Relaxed structures from a DFT study of a Ga vacancy near the interface of pseudomorphic Al0.25Ga0.75N on GaN(0001)

They can include metastable forms and reference structures, such as a clean host or a free molecule. Learned potentials proposed many of the starting structures, and made any amorphous part.

A periodic cell (Al20Ga139N160, charge -1, net moment 2 μB), relaxed in r2SCAN:
319
Lattice="12.7344 0 0 0 11.0283 0 0 0 25.7721" pbc="T T T"
N 3.183 1.838 0.663
N 6.366 1.84 0.71
N 9.549 1.838 0.665
N 12.733 1.84 0.708
N 1.589 4.594 0.709
N 4.776 4.594 0.71
N 7.956 4.594 0.712
N 11.143 4.594 0.71
N 3.183 7.354 0.709
N 6.367 7.352 0.666
N 9.549 7.353 0.711
N 12.733 7.352 0.663
N 1.592 10.108 0.708
N 4.773 10.108 0.709
N 7.959 10.108 0.71
N 11.139 10.108 0.709
Ga 1.596 0.922 1.334
Ga 4.769 0.922 1.335
Ga 7.963 0.922 1.337
Ga 11.136 0.922 1.335
Ga 3.182 3.67 1.335
Ga 6.366 3.676 1.349
Ga 9.549 3.67 1.337
Ga 12.733 3.676 1.347
Ga 1.585 6.436 1.334
Ga 4.779 6.436 1.337
Ga 7.953 6.436 1.339
Ga 11.146 6.436 1.337
Ga 3.182 9.19 1.346
Ga 6.366 9.184 1.337
Ga 9.549 9.19 1.348
Ga 12.733 9.184 1.334
N 1.592 0.919 3.287
N 4.772 0.919 3.289
N 7.959 0.918 3.291
N 11.138 0.919 3.288
N 3.182 3.673 3.289
N 6.366 3.675 3.299
N 9.548 3.673 3.291
N 12.732 3.676 3.297
N 1.588 6.433 3.287
N 4.776 6.433 3.29
N 7.955 6.432 3.293
N 11.142 6.433 3.29
N 3.182 9.188 3.295
N 6.366 9.186 3.29
N 9.547 9.188 3.297
N 12.732 9.186 3.287
Ga 3.182 1.837 3.933
Ga 6.366 1.836 3.933
Ga 9.548 1.837 3.935
Ga 12.732 1.836 3.929
Ga 1.591 4.596 3.93
Ga 4.773 4.595 3.933
Ga 7.958 4.594 3.936
Ga 11.139 4.595 3.932
Ga 3.182 7.349 3.931
Ga 9.549 7.35 3.934
Ga 6.365 7.351 3.938
Ga 12.733 7.35 3.934
Ga 1.589 10.107 3.928
Ga 4.775 10.108 3.929
Ga 7.956 10.108 3.934
Ga 11.141 10.107 3.928
N 3.182 1.836 5.882
N 6.366 1.836 5.884
N 9.546 1.836 5.885
N 12.731 1.836 5.88
N 1.59 4.596 5.88
N 4.774 4.593 5.885
N 7.957 4.592 5.889
N 11.138 4.593 5.884
N 3.182 7.348 5.88
N 6.365 7.349 5.889
N 9.548 7.348 5.886
N 12.732 7.348 5.882
N 1.589 10.105 5.875
N 4.776 10.106 5.877
N 7.956 10.107 5.886
N 11.138 10.106 5.876
Ga 1.589 0.912 6.518
Ga 4.774 0.914 6.522
Ga 7.956 0.916 6.53
Ga 11.139 0.913 6.52
Ga -0.001 3.676 6.521
Ga 3.18 3.676 6.523
Ga 6.363 3.673 6.532
Ga 9.549 3.673 6.531
Ga 1.59 6.434 6.531
Ga 4.771 6.431 6.531
Ga 7.957 6.43 6.53
Ga 11.142 6.431 6.531
Ga 3.182 9.188 6.524
Ga 6.364 9.188 6.529
Ga 9.549 9.188 6.529
Ga 12.73 9.188 6.523
N 1.588 0.909 8.465
N 4.773 0.912 8.468
N 7.955 0.915 8.481
N 11.137 0.911 8.464
N 0.001 3.677 8.47
N 3.177 3.676 8.47
N 6.362 3.67 8.486
N 9.55 3.67 8.482
N 1.59 6.436 8.48
N 4.771 6.428 8.481
N 7.956 6.426 8.481
N 11.14 6.428 8.48
N 3.19 9.187 8.461
N 6.366 9.186 8.479
N 9.546 9.185 8.481
N 12.722 9.187 8.458
Ga 0.009 1.824 9.095
Ga 3.165 1.824 9.096
Ga 6.358 1.828 9.126
Ga 9.554 1.829 9.122
Ga 1.59 4.597 9.122
Ga 4.765 4.59 9.127
Ga 7.957 4.588 9.124
Ga 11.145 4.59 9.125
Ga 6.363 7.347 9.12
Ga 9.55 7.346 9.122
Ga 3.18 7.36 9.131
Ga 12.732 7.361 9.128
Ga 4.768 10.105 9.121
Ga 7.955 10.104 9.124
Ga 11.146 10.104 9.12
Ga 1.587 10.1 9.151
N 3.364 1.947 10.999
N 12.548 1.943 10.996
N 1.585 9.984 11.012
N 6.369 1.825 11.08
N 9.543 1.828 11.072
N 1.592 4.608 11.076
N 4.774 4.597 11.08
N 7.959 4.588 11.078
N 11.133 4.596 11.078
N 3.198 7.34 11.08
N 6.37 7.346 11.071
N 9.543 7.343 11.075
N 12.715 7.34 11.073
N 4.782 10.101 11.073
N 7.954 10.102 11.077
N 11.135 10.099 11.071
Ga 4.773 0.888 11.742
Ga 7.959 0.909 11.721
Ga 11.137 0.887 11.737
Ga 0.015 3.697 11.73
Ga 3.164 3.697 11.746
Ga 6.361 3.667 11.707
Ga 9.552 3.664 11.717
Ga 4.775 6.437 11.721
Ga 7.955 6.427 11.717
Ga 11.141 6.435 11.72
Ga 1.588 6.456 11.712
Ga 0.028 9.217 11.709
Ga 3.149 9.222 11.699
Ga 6.361 9.182 11.718
Ga 9.551 9.183 11.706
N 4.749 0.938 13.687
N 7.99 0.937 13.679
N 11.106 0.936 13.682
N 9.549 3.64 13.678
N 3.186 3.655 13.689
N 6.367 3.676 13.655
N 12.731 3.689 13.662
N 1.56 6.455 13.676
N 4.809 6.455 13.681
N 7.927 6.451 13.678
N 11.169 6.453 13.68
N 3.185 9.192 13.651
N 6.367 9.156 13.678
N 9.549 9.191 13.654
N 12.73 9.155 13.674
N 1.628 0.963 13.837
Ga 1.59 10.161 14.243
Ga 0.032 1.826 14.27
Al 3.161 1.833 14.277
Ga 6.365 1.838 14.295
Al 9.554 1.837 14.281
Ga 1.59 4.6 14.299
Ga 4.776 4.6 14.296
Ga 7.958 4.594 14.291
Ga 11.143 4.597 14.294
Al 0.001 7.363 14.274
Ga 3.18 7.365 14.285
Al 6.366 7.355 14.28
Ga 9.551 7.355 14.291
Ga 4.764 10.11 14.293
Ga 7.959 10.109 14.291
Ga 11.152 10.11 14.29
N 9.548 1.841 16.176
N 3.213 1.859 16.197
N 3.186 7.389 16.249
N 6.37 7.357 16.176
N 12.732 7.353 16.173
N 6.374 1.878 16.253
N 12.714 1.89 16.265
N 1.561 4.582 16.257
N 4.813 4.586 16.254
N 7.929 4.581 16.25
N 11.169 4.584 16.253
N 9.549 7.392 16.251
N 1.623 10.079 16.253
N 4.746 10.095 16.254
N 7.99 10.094 16.251
N 11.11 10.094 16.252
Ga 1.599 0.928 16.795
Ga 11.14 0.928 16.848
Al 6.368 3.679 16.848
Ga 9.552 3.671 16.85
Al 12.731 3.678 16.849
Ga 1.586 6.442 16.847
Ga 4.781 6.443 16.849
Ga 7.953 6.44 16.849
Ga 11.149 6.442 16.848
Ga 0.008 9.19 16.842
Al 3.177 9.195 16.841
Ga 6.366 9.188 16.849
Al 9.553 9.195 16.846
Ga 4.773 0.928 16.854
Ga 7.967 0.925 16.851
Ga 3.188 3.676 16.855
N -0.001 3.685 18.745
N 6.368 3.679 18.742
N 3.187 9.192 18.741
N 9.549 9.192 18.741
N 1.626 0.943 18.791
N 4.747 0.939 18.816
N 7.993 0.941 18.812
N 11.106 0.939 18.813
N 3.185 3.647 18.817
N 9.55 3.64 18.811
N 1.559 6.458 18.81
N 4.81 6.456 18.811
N 7.926 6.454 18.81
N 11.175 6.456 18.81
N 6.369 9.154 18.811
N 12.732 9.154 18.809
Ga 0.006 1.845 19.395
Al 3.18 1.839 19.398
Ga 6.368 1.847 19.412
Al 9.552 1.84 19.41
Ga 1.586 4.598 19.41
Ga 4.782 4.596 19.411
Ga 7.954 4.594 19.41
Ga 11.148 4.596 19.41
Al 0 7.357 19.407
Ga 3.184 7.364 19.408
Al 6.368 7.355 19.409
Ga 9.551 7.362 19.409
Ga 1.597 10.116 19.394
Ga 4.77 10.108 19.409
Ga 7.965 10.109 19.41
Ga 11.138 10.109 19.407
N 3.183 1.84 21.295
N 9.55 1.841 21.302
N 0 7.354 21.3
N 6.368 7.354 21.301
N 0 1.878 21.364
N 6.368 1.879 21.372
N 1.558 4.579 21.372
N 4.81 4.579 21.372
N 7.926 4.578 21.371
N 11.174 4.579 21.371
N 3.184 7.392 21.37
N 9.55 7.392 21.37
N 1.625 10.093 21.363
N 4.743 10.091 21.371
N 7.992 10.092 21.371
N 11.108 10.092 21.37
Ga 1.597 0.925 21.964
Ga 4.767 0.925 21.967
Ga 7.965 0.925 21.971
Ga 11.138 0.925 21.966
Al -0.001 3.677 21.968
Ga 3.183 3.67 21.967
Al 6.367 3.678 21.973
Ga 9.55 3.671 21.971
Ga 1.585 6.439 21.97
Ga 4.781 6.439 21.971
Ga 7.952 6.439 21.971
Ga 11.149 6.439 21.97
Ga 0.001 9.186 21.966
Al 3.182 9.193 21.968
Ga 6.367 9.185 21.971
Al 9.551 9.192 21.972
N 1.626 0.941 23.925
N 4.74 0.94 23.927
N 7.993 0.94 23.93
N 11.107 0.94 23.927
N 3.183 3.637 23.927
N 9.55 3.637 23.93
N 6.367 3.677 23.867
N 12.733 3.677 23.863
N 1.556 6.455 23.928
N 4.81 6.455 23.929
N 7.923 6.454 23.929
N 11.176 6.455 23.929
N -0.001 9.151 23.926
N 3.182 9.191 23.863
N 6.367 9.15 23.929
N 9.55 9.191 23.866
Ga 0 1.843 24.527
Al 3.183 1.839 24.537
Ga 6.366 1.843 24.53
Al 9.55 1.839 24.538
Ga 1.587 4.593 24.528
Ga 4.778 4.594 24.529
Ga 7.954 4.594 24.531
Ga 11.146 4.594 24.529
Al -0.001 7.354 24.537
Ga 3.183 7.358 24.528
Al 6.367 7.353 24.54
Ga 9.55 7.357 24.53
Ga 1.595 10.109 24.527
Ga 4.77 10.108 24.528
Ga 7.962 10.108 24.53
Ga 11.139 10.108 24.528

A periodic cell (Al20Ga139N160, charge +1), relaxed in r2SCAN:
319
Lattice="12.7344 0 0 0 11.0283 0 0 0 25.7721" pbc="T T T"
N 3.173 1.84 0.673
N 6.355 1.842 0.718
N 9.541 1.84 0.67
N 12.725 1.843 0.718
N 1.582 4.598 0.719
N 4.765 4.596 0.719
N 7.946 4.596 0.716
N 11.136 4.598 0.716
N 3.174 7.358 0.72
N 6.356 7.355 0.672
N 9.543 7.357 0.715
N 12.728 7.356 0.672
N 1.585 10.111 0.718
N 4.763 10.111 0.719
N 7.951 10.11 0.717
N 11.134 10.111 0.716
Ga 1.587 0.925 1.343
Ga 4.758 0.924 1.345
Ga 7.952 0.925 1.34
Ga 11.127 0.925 1.34
Ga 3.172 3.672 1.345
Ga 9.54 3.674 1.338
Ga 1.578 6.439 1.346
Ga 4.769 6.438 1.344
Ga 7.944 6.439 1.337
Ga 11.139 6.441 1.339
Ga 6.356 9.187 1.343
Ga 12.726 9.188 1.343
Ga 6.355 3.678 1.354
Ga 12.725 3.681 1.353
Ga 3.173 9.194 1.358
Ga 9.542 9.194 1.351
N 1.574 0.928 3.305
N 4.75 0.926 3.309
N 7.938 0.929 3.302
N 11.122 0.928 3.301
N 3.164 3.677 3.308
N 6.345 3.682 3.312
N 9.533 3.683 3.298
N 12.718 3.686 3.31
N 1.575 6.442 3.311
N 4.757 6.439 3.307
N 7.94 6.443 3.298
N 11.132 6.446 3.301
N 3.165 9.2 3.318
N 6.346 9.196 3.305
N 9.537 9.201 3.308
N 12.722 9.199 3.307
Ga 6.342 1.843 3.94
Ga 9.529 1.847 3.934
Ga 12.714 1.847 3.932
Ga 1.576 4.602 3.943
Ga 4.752 4.601 3.943
Ga 7.939 4.604 3.93
Ga 11.123 4.607 3.93
Ga 3.167 7.363 3.946
Ga 6.349 7.358 3.938
Ga 9.534 7.36 3.93
Ga 12.72 7.365 3.944
Ga 1.575 10.123 3.947
Ga 4.757 10.118 3.947
Ga 7.941 10.117 3.932
Ga 11.13 10.118 3.939
Ga 3.16 1.843 3.951
N 3.143 1.841 5.92
N 6.326 1.844 5.905
N 9.519 1.851 5.894
N 12.701 1.856 5.893
N 1.571 4.603 5.912
N 4.739 4.6 5.909
N 7.928 4.607 5.889
N 11.117 4.615 5.892
N 3.161 7.373 5.913
N 6.341 7.359 5.898
N 9.53 7.366 5.89
N 12.719 7.377 5.908
N 1.572 10.139 5.918
N 4.749 10.121 5.916
N 7.937 10.119 5.892
N 11.131 10.124 5.907
Ga 7.925 0.928 6.521
Ga 11.113 0.94 6.524
Ga 6.338 3.686 6.528
Ga 9.521 3.694 6.515
Ga 12.701 3.69 6.524
Ga 1.571 6.445 6.534
Ga 4.75 6.441 6.534
Ga 7.939 6.445 6.522
Ga 11.123 6.456 6.523
Ga 6.347 9.197 6.526
Ga 9.532 9.204 6.522
Ga 12.726 9.214 6.549
Ga 1.539 0.947 6.553
Ga 4.735 0.929 6.552
Ga 3.155 3.672 6.552
Ga 3.154 9.211 6.554
N 4.705 0.928 8.532
N 7.909 0.929 8.479
N 11.094 0.949 8.486
N 1.483 0.977 8.544
N 3.143 3.642 8.534
N 6.331 3.684 8.49
N 9.516 3.701 8.47
N 12.687 3.706 8.488
N 1.572 6.442 8.495
N 4.743 6.433 8.498
N 7.943 6.448 8.48
N 11.131 6.474 8.481
N 0.014 9.236 8.53
N 3.14 9.226 8.537
N 6.349 9.192 8.484
N 9.54 9.213 8.483
Ga 6.321 1.845 9.122
Ga 9.492 1.865 9.098
Ga 1.557 4.603 9.113
Ga 4.735 4.587 9.128
Ga 7.925 4.611 9.11
Ga 11.095 4.639 9.101
Ga 3.158 7.365 9.128
Ga 6.346 7.351 9.115
Ga 9.532 7.375 9.114
Ga 12.727 7.385 9.122
Ga 4.77 10.107 9.133
Ga 7.941 10.12 9.112
Ga 11.128 10.139 9.109
Ga 3.091 1.802 9.181
Ga 12.625 1.903 9.21
Ga 1.578 10.2 9.182
N 9.505 1.87 11.046
N 6.318 1.825 11.079
N 1.533 4.545 11.067
N 4.695 4.526 11.086
N 7.921 4.604 11.066
N 11.103 4.646 11.054
N 6.352 7.32 11.068
N 0.032 7.44 11.078
N 3.159 7.355 11.085
N 9.556 7.383 11.07
N 4.827 10.069 11.082
N 7.97 10.113 11.068
N 11.189 10.195 11.063
N 3.002 1.581 11.243
N 1.725 10.382 11.247
Ga 11.179 1.045 11.619
Ga 12.644 3.588 11.607
Ga 7.946 0.92 11.707
Ga 3.09 3.602 11.739
Ga 6.338 3.666 11.705
Ga 9.518 3.703 11.693
Ga 1.57 6.42 11.714
Ga 4.755 6.399 11.713
Ga 7.962 6.438 11.708
Ga 11.157 6.479 11.706
Ga 3.251 9.191 11.742
Ga 6.406 9.152 11.718
Ga 9.581 9.229 11.694
Ga 0.031 9.297 11.738
N 1.765 0.817 11.784
Ga 4.786 0.842 11.752
N 1.759 0.85 13.377
N 11.159 0.942 13.592
N 0.017 3.634 13.565
N 9.562 3.636 13.646
N 6.383 3.658 13.645
N 9.587 9.188 13.634
N 4.811 0.896 13.687
N 8.025 0.924 13.659
N 3.193 3.609 13.668
N 1.575 6.426 13.663
N 4.826 6.42 13.665
N 7.952 6.441 13.664
N 11.199 6.443 13.657
N 3.244 9.142 13.666
N 6.407 9.128 13.671
N 0.033 9.153 13.667
Ga 0.058 1.803 14.171
Al 3.255 1.805 14.216
Al 9.586 1.835 14.243
Ga 1.652 10.061 14.24
Ga 6.415 1.825 14.296
Ga 1.593 4.567 14.262
Ga 4.793 4.571 14.287
Ga 7.975 4.586 14.284
Ga 11.161 4.575 14.253
Al 0.02 7.339 14.267
Ga 3.208 7.307 14.296
Al 6.39 7.328 14.276
Ga 9.573 7.345 14.28
Ga 4.827 10.073 14.312
Ga 7.992 10.096 14.286
Ga 11.169 10.116 14.264
N 0.053 1.842 16.145
N 3.195 1.804 16.107
N 9.583 1.823 16.136
N 6.393 1.859 16.242
N 1.574 4.557 16.211
N 4.82 4.554 16.235
N 7.947 4.562 16.234
N 11.2 4.557 16.207
N 0.021 7.341 16.153
N 6.384 7.332 16.165
N 3.2 7.364 16.241
N 9.572 7.375 16.231
N 1.653 10.086 16.191
N 8.014 10.077 16.236
N 11.135 10.085 16.214
N 4.773 10.068 16.25
Ga 1.624 0.903 16.831
Ga 4.79 0.904 16.836
Ga 7.996 0.909 16.843
Ga 11.172 0.913 16.814
Al 0.022 3.647 16.805
Ga 3.194 3.642 16.823
Al 6.386 3.661 16.843
Ga 9.573 3.654 16.831
Ga 1.599 6.415 16.841
Ga 7.974 6.422 16.847
Ga 11.17 6.419 16.834
Ga 0.023 9.175 16.825
Al 3.205 9.171 16.834
Al 9.576 9.178 16.835
Ga 4.799 6.415 16.852
Ga 6.396 9.162 16.855
N 0.013 3.653 18.699
N 6.381 3.665 18.73
N 3.193 9.177 18.721
N 9.57 9.18 18.724
N 1.64 0.925 18.78
N 4.754 0.927 18.789
N 8.011 0.927 18.795
N 11.132 0.931 18.772
N 3.194 3.619 18.779
N 9.566 3.626 18.786
N 1.57 6.434 18.792
N 4.821 6.438 18.802
N 7.941 6.441 18.799
N 11.191 6.437 18.788
N 0.018 9.142 18.78
N 6.384 9.139 18.804
Ga 0.016 1.832 19.401
Al 3.196 1.825 19.402
Ga 6.382 1.833 19.404
Al 9.57 1.828 19.397
Ga 1.596 4.572 19.396
Ga 4.79 4.576 19.405
Ga 7.968 4.58 19.406
Ga 11.165 4.576 19.396
Al 0.013 7.341 19.397
Ga 3.194 7.345 19.406
Al 6.381 7.339 19.41
Ga 9.567 7.347 19.405
Ga 1.611 10.094 19.404
Ga 4.781 10.094 19.404
Ga 7.983 10.095 19.408
Ga 11.155 10.098 19.397
N 3.189 1.829 21.289
N 9.561 1.83 21.286
N 0.007 7.346 21.286
N 6.373 7.343 21.297
N 0.008 1.868 21.356
N 6.374 1.867 21.361
N 1.564 4.566 21.354
N 4.811 4.566 21.361
N 7.934 4.567 21.363
N 11.184 4.567 21.355
N 3.189 7.383 21.361
N 9.559 7.383 21.361
N 1.631 10.084 21.359
N 4.748 10.082 21.361
N 8 10.083 21.363
N 11.118 10.085 21.355
Ga 1.604 0.916 21.971
Ga 4.774 0.915 21.971
Ga 7.973 0.917 21.969
Ga 11.143 0.916 21.969
Al 0.006 3.669 21.969
Ga 3.187 3.66 21.97
Al 6.372 3.668 21.97
Ga 9.559 3.661 21.968
Ga 1.59 6.428 21.967
Ga 4.786 6.428 21.972
Ga 7.96 6.429 21.972
Ga 11.157 6.429 21.967
Ga 0.006 9.176 21.969
Al 3.189 9.183 21.971
Ga 6.373 9.176 21.971
Al 9.559 9.184 21.969
N 1.625 0.936 23.928
N 4.738 0.936 23.928
N 7.992 0.937 23.927
N 11.107 0.937 23.927
N 3.181 3.633 23.928
N 9.55 3.633 23.926
N -0.001 3.673 23.863
N 6.364 3.673 23.864
N 1.555 6.45 23.926
N 4.807 6.45 23.93
N 7.923 6.451 23.929
N 11.178 6.45 23.926
N -0.001 9.148 23.927
N 6.365 9.148 23.929
N 3.182 9.187 23.865
N 9.551 9.188 23.864
Al 3.181 1.836 24.543
Ga 6.364 1.84 24.533
Al 9.549 1.836 24.541
Ga 12.733 1.841 24.534
Ga 1.586 4.591 24.534
Ga 4.776 4.59 24.534
Ga 7.953 4.59 24.531
Ga 11.145 4.591 24.532
Al -0.001 7.35 24.541
Ga 3.181 7.354 24.535
Al 6.364 7.35 24.542
Ga 9.55 7.355 24.531
Ga 1.594 10.105 24.534
Ga 4.769 10.105 24.535
Ga 7.961 10.105 24.532
Ga 11.138 10.105 24.532

A periodic cell (Al20Ga139N160, charge +2, net moment 1 μB), relaxed in r2SCAN:
319
Lattice="12.7344 0 0 0 11.0283 0 0 0 25.7721" pbc="T T T"
N -0.001 1.84 0.713
N 3.183 1.838 0.668
N 6.367 1.84 0.712
N 9.55 1.839 0.668
N 1.59 4.594 0.712
N 4.777 4.594 0.712
N 7.957 4.595 0.712
N 11.143 4.595 0.712
N -0.001 7.353 0.667
N 3.183 7.355 0.712
N 6.367 7.352 0.667
N 9.55 7.354 0.711
N 1.593 10.109 0.713
N 4.773 10.109 0.713
N 7.96 10.109 0.711
N 11.14 10.109 0.712
Ga 1.598 0.922 1.334
Ga 4.772 0.922 1.333
Ga 7.965 0.922 1.333
Ga 11.138 0.922 1.333
Ga 0.001 3.676 1.345
Ga 3.185 3.67 1.333
Ga 6.369 3.676 1.345
Ga 9.552 3.671 1.333
Ga 1.588 6.437 1.332
Ga 4.782 6.436 1.333
Ga 7.955 6.436 1.334
Ga 11.149 6.437 1.333
Ga 0.001 9.184 1.333
Ga 3.185 9.19 1.345
Ga 6.369 9.184 1.333
Ga 9.552 9.19 1.344
N 1.591 0.921 3.292
N 4.771 0.921 3.291
N 7.958 0.92 3.29
N 11.137 0.922 3.29
N 3.182 3.675 3.291
N 6.365 3.677 3.297
N 9.547 3.675 3.29
N 12.731 3.678 3.298
N 1.588 6.436 3.288
N 4.776 6.435 3.29
N 7.955 6.435 3.291
N 11.141 6.436 3.289
N 3.181 9.191 3.298
N 6.366 9.188 3.289
N 9.547 9.19 3.296
N 12.732 9.189 3.29
Ga 3.18 1.839 3.929
Ga 6.364 1.839 3.927
Ga 9.544 1.84 3.929
Ga 12.729 1.839 3.925
Ga 1.588 4.598 3.924
Ga 4.772 4.597 3.927
Ga 7.955 4.597 3.929
Ga 11.135 4.598 3.926
Ga 3.18 7.351 3.926
Ga 6.363 7.353 3.932
Ga 9.546 7.352 3.928
Ga 12.729 7.352 3.929
Ga 1.587 10.11 3.925
Ga 4.774 10.11 3.924
Ga 7.954 10.111 3.928
Ga 11.137 10.11 3.923
N 3.182 1.839 5.887
N 6.366 1.839 5.881
N 9.546 1.84 5.882
N 12.731 1.84 5.884
N 1.591 4.6 5.878
N 4.775 4.596 5.881
N 7.957 4.596 5.883
N 11.137 4.598 5.88
N 3.183 7.35 5.88
N 6.366 7.352 5.884
N 9.548 7.352 5.882
N 12.732 7.351 5.881
N 1.59 10.109 5.884
N 4.777 10.109 5.877
N 7.957 10.11 5.882
N 11.137 10.109 5.877
Ga 1.589 0.919 6.504
Ga 4.78 0.917 6.512
Ga 7.957 0.919 6.52
Ga 11.136 0.917 6.509
Ga 3.183 3.683 6.512
Ga 6.367 3.676 6.521
Ga 9.549 3.677 6.521
Ga 12.733 3.684 6.509
Ga 1.592 6.436 6.52
Ga 4.776 6.433 6.52
Ga 7.959 6.432 6.522
Ga 11.14 6.434 6.52
Ga 3.189 9.188 6.509
Ga 6.368 9.19 6.521
Ga 9.548 9.19 6.52
Ga 12.727 9.188 6.509
N 1.587 0.92 8.482
N 4.775 0.915 8.466
N 7.955 0.918 8.474
N 11.135 0.915 8.462
N 0 3.686 8.464
N 3.178 3.683 8.466
N 6.364 3.675 8.478
N 9.55 3.676 8.475
N 1.59 6.438 8.475
N 4.774 6.433 8.474
N 7.957 6.432 8.475
N 11.139 6.435 8.474
N 3.189 9.19 8.464
N 6.366 9.19 8.474
N 9.548 9.19 8.476
N 12.725 9.191 8.462
Ga 3.18 1.839 9.071
Ga 6.364 1.836 9.11
Ga 9.546 1.838 9.107
Ga 12.727 1.842 9.067
Ga 1.59 4.601 9.108
Ga 4.772 4.597 9.111
Ga 7.957 4.595 9.114
Ga 11.138 4.598 9.11
Ga 3.184 7.353 9.11
Ga 6.366 7.351 9.111
Ga 9.546 7.351 9.113
Ga 12.729 7.354 9.107
Ga 1.589 10.106 9.067
Ga 4.777 10.109 9.108
Ga 7.955 10.11 9.113
Ga 11.138 10.11 9.108
N 3.372 1.95 10.996
N 12.527 1.958 10.989
N 1.59 9.875 10.989
N 6.37 1.835 11.068
N 9.542 1.839 11.062
N 1.592 4.61 11.069
N 4.775 4.6 11.068
N 7.959 4.594 11.069
N 11.132 4.605 11.067
N 3.189 7.344 11.068
N 9.545 7.349 11.068
N 6.369 7.35 11.063
N 12.727 7.35 11.063
N 4.786 10.106 11.068
N 7.955 10.11 11.068
N 11.134 10.107 11.068
Ga 4.805 0.888 11.739
Ga 7.959 0.913 11.717
Ga 11.105 0.89 11.736
Ga 0.005 3.726 11.724
Ga 3.171 3.722 11.739
Ga 6.368 3.676 11.704
Ga 9.546 3.675 11.715
Ga 1.589 6.45 11.717
Ga 4.787 6.437 11.717
Ga 7.956 6.43 11.714
Ga 11.131 6.44 11.718
Ga 3.228 9.176 11.725
Ga 6.377 9.181 11.716
Ga 9.538 9.184 11.705
Ga 12.687 9.178 11.737
N 6.367 3.676 13.647
N 9.549 9.191 13.648
N 4.754 0.934 13.678
N 7.99 0.936 13.671
N 11.104 0.933 13.677
N 9.55 3.64 13.67
N 0 3.687 13.653
N 3.185 3.654 13.678
N 1.56 6.454 13.672
N 4.809 6.454 13.671
N 7.927 6.452 13.67
N 11.17 6.454 13.671
N 3.19 9.189 13.654
N 6.367 9.156 13.672
N 12.725 9.152 13.677
N 1.624 0.94 13.916
Ga 6.379 1.843 14.3
Al 9.543 1.842 14.285
Al 3.234 1.869 14.296
Ga 12.694 1.862 14.3
Ga 1.591 4.602 14.309
Ga 4.787 4.605 14.3
Ga 7.959 4.598 14.295
Ga 11.133 4.603 14.299
Ga 3.187 7.345 14.301
Al 12.729 7.346 14.287
Al 6.37 7.354 14.283
Ga 9.546 7.354 14.297
Ga 1.59 10.065 14.301
Ga 4.781 10.107 14.309
Ga 7.959 10.109 14.298
Ga 11.134 10.106 14.309
N 3.192 1.845 16.183
N 9.549 1.839 16.173
N 6.369 1.875 16.249
N 4.807 4.58 16.249
N 7.928 4.578 16.246
N 11.172 4.58 16.248
N 3.184 7.388 16.249
N 6.367 7.353 16.173
N 9.55 7.389 16.248
N 12.733 7.352 16.174
N 7.989 10.093 16.248
N 12.727 1.879 16.254
N 1.56 4.58 16.253
N 1.622 10.085 16.255
N 4.745 10.092 16.254
N 11.11 10.092 16.254
Ga 1.598 0.924 16.855
Ga 4.777 0.92 16.864
Ga 7.966 0.923 16.859
Ga 11.129 0.922 16.863
Ga 3.184 3.679 16.864
Al 6.368 3.678 16.854
Ga 9.549 3.67 16.858
Al 12.731 3.684 16.857
Ga 1.584 6.441 16.861
Ga 4.784 6.439 16.86
Ga 7.952 6.437 16.857
Ga 11.145 6.439 16.859
Al 3.188 9.187 16.858
Ga 6.37 9.181 16.86
Al 9.547 9.189 16.855
Ga 12.728 9.18 16.863
N 6.366 3.677 18.742
N 12.733 3.678 18.743
N 3.183 9.191 18.744
N 9.549 9.191 18.743
N 1.624 0.939 18.807
N 4.742 0.939 18.813
N 7.991 0.939 18.811
N 11.108 0.939 18.813
N 3.183 3.64 18.813
N 9.55 3.639 18.81
N 1.558 6.454 18.812
N 4.808 6.453 18.811
N 7.925 6.453 18.81
N 11.174 6.453 18.811
N 6.367 9.153 18.812
N 12.733 9.153 18.813
Ga -0.001 1.846 19.416
Al 3.183 1.839 19.415
Ga 6.368 1.847 19.418
Al 9.549 1.84 19.416
Ga 1.585 4.594 19.418
Ga 4.782 4.593 19.418
Ga 7.953 4.593 19.416
Ga 11.146 4.593 19.417
Ga 3.183 7.359 19.418
Al 6.367 7.353 19.415
Ga 9.549 7.359 19.416
Al 12.733 7.352 19.416
Ga 1.597 10.107 19.416
Ga 4.77 10.106 19.418
Ga 7.964 10.107 19.417
Ga 11.135 10.106 19.418
N 3.183 1.839 21.303
N 9.55 1.839 21.304
N -0.001 7.353 21.304
N 6.367 7.353 21.304
N 0 1.876 21.372
N 6.367 1.877 21.374
N 1.558 4.577 21.374
N 4.808 4.577 21.374
N 7.926 4.577 21.373
N 11.174 4.577 21.373
N 3.183 7.391 21.374
N 9.55 7.39 21.373
N 1.624 10.091 21.373
N 4.742 10.091 21.374
N 7.991 10.091 21.374
N 11.109 10.091 21.374
Ga 1.597 0.923 21.974
Ga 4.769 0.923 21.974
Ga 7.965 0.923 21.973
Ga 11.136 0.923 21.973
Al -0.001 3.676 21.974
Ga 3.183 3.669 21.973
Al 6.367 3.677 21.974
Ga 9.55 3.67 21.973
Ga 1.585 6.438 21.974
Ga 4.782 6.437 21.973
Ga 7.952 6.437 21.973
Ga 11.148 6.437 21.973
Ga 0 9.184 21.973
Al 3.183 9.191 21.974
Ga 6.367 9.183 21.973
Al 9.55 9.191 21.974
N 1.624 0.94 23.932
N 4.739 0.94 23.932
N 7.991 0.94 23.932
N 11.106 0.94 23.932
N 3.181 3.637 23.932
N 9.549 3.637 23.932
N 6.365 3.677 23.869
N 12.732 3.677 23.869
N 1.555 6.454 23.932
N 4.808 6.454 23.932
N 7.922 6.454 23.931
N 11.175 6.454 23.932
N 3.182 9.191 23.869
N 6.365 9.151 23.932
N 9.549 9.191 23.869
N 12.732 9.151 23.932
Al 3.181 1.839 24.538
Ga 6.364 1.843 24.528
Al 9.548 1.839 24.537
Ga 12.732 1.843 24.528
Ga 1.586 4.594 24.528
Ga 4.776 4.594 24.528
Ga 7.953 4.594 24.528
Ga 11.143 4.594 24.527
Ga 3.181 7.357 24.527
Al 6.365 7.353 24.537
Ga 9.548 7.357 24.527
Al 12.732 7.353 24.537
Ga 1.593 10.108 24.528
Ga 4.77 10.108 24.528
Ga 7.96 10.108 24.527
Ga 11.137 10.108 24.528
